First-principles data

[HSE06+SOC] AlSb/Zn0.8125Hg0.1875Te, pseudomorphic on AlSb(110) (remark: this method failed a lab check: barrier for electrons): electron barrier from AlSb into Zn0.8125Hg0.1875Te = -0.309 eV
[HSE06+SOC] Zn0.125Mg0.875S0.8125Te0.1875/CdS, pseudomorphic on GaAs(001): electron barrier from Zn0.125Mg0.875S0.8125Te0.1875 into CdS = -1.275 eV, hole barrier from Zn0.125Mg0.875S0.8125Te0.1875 into CdS = 0.125 eV, theoretical bandgap of Zn0.125Mg0.875S0.8125Te0.1875 = 3.192 eV, theoretical bandgap of CdS = 2.043 eV